First-principles data

Calculations on the (011) facet of Ca3NiTi8F40 [Cm, no. 8] with DFT (r2SCAN) yield a surface energy of 0.21 J/m².

Calculations on Ba2HfO4 [I4/mmm] with DFT (r2SCAN) yield a net magnetic moment of 0.00 μB per atom.